Calculated properties

diamond cubic Si (space group Fd-3m), Au on Si's site next to Bi on Si's site, charge -1, spin 1/2, about C1 symmetry, nucleus: Si with 3 Si at 2.32 Å and 1 Au at 2.35 Å, 4.13 Å from the atom with the most spin; HSE06 (remark: rough, as it's sensitive to the k-mesh; the isotropic part lacks core polarization); ²⁹Si principal hyperfine coupling constant (smallest in magnitude): 21.9 MHz; intermediate-magnitude principal value of the ²⁹Si hyperfine tensor: 22.4 MHz; largest-magnitude principal value of the ²⁹Si hyperfine tensor: 23.8 MHz
4H-carborundum, Ga_Si–Ti_Si, 4H polytype, charge 0, spin 1/2, on the hexagonal site of Si and the quasi-cubic site of Si, about Cs symmetry, nucleus: Si with 4 C at 1.85 to 1.90 Å, 1.85 Å from the atom with the most spin, mean of 2 alike; HSE06 (remark: probably depends on the cell's size; the isotropic part lacks core polarization); ²⁹Si principal hyperfine coupling constant (smallest in magnitude): 13.3 MHz; intermediate-magnitude principal value of the ²⁹Si hyperfine tensor: 13.7 MHz; largest-magnitude principal value of the ²⁹Si hyperfine tensor: 14.1 MHz
beta-Si3N4 (space group P63/m), Mg on Si's site next to P on Si's site, charge +1, spin 1, about C1 symmetry, nucleus: Si with 4 N at 1.72 to 1.74 Å, 3.54 Å from the atom with the most spin; HSE06 (remark: the isotropic part lacks core polarization); ²⁹Si principal hyperfine coupling constant (smallest in magnitude): 15.5 MHz; intermediate-magnitude principal value of the ²⁹Si hyperfine tensor: 15.7 MHz; largest-magnitude principal value of the ²⁹Si hyperfine tensor: 16.0 MHz
α-quartz SiO2 (space group P3221), C on O's site next to interstitial K, charge 0, spin 1/2, about C1 symmetry, nucleus: Si with 3 O at 1.60 to 1.64 Å and 1 C at 1.84 Å, 1.84 Å from the atom with the most spin; HSE06 (remark: the isotropic part lacks core polarization); ²⁹Si principal hyperfine coupling constant (smallest in magnitude): 39.4 MHz; intermediate-magnitude principal value of the ²⁹Si hyperfine tensor: 42.4 MHz; largest-magnitude principal value of the ²⁹Si hyperfine tensor: 43.9 MHz
Si2N2O (space group Cmc21), Al on Si's site next to Al on Si's site, charge +1, spin 3/2, about C1 symmetry, nucleus: Si with 1 O at 1.61 Å and 3 N at 1.70 to 1.77 Å, 3.51 Å from the atom with the most spin; HSE06 (remark: the isotropic part lacks core polarization); ²⁹Si principal hyperfine coupling constant (smallest in magnitude): 8.58 MHz; intermediate-magnitude principal value of the ²⁹Si hyperfine tensor: 8.86 MHz; largest-magnitude principal value of the ²⁹Si hyperfine tensor: 9.15 MHz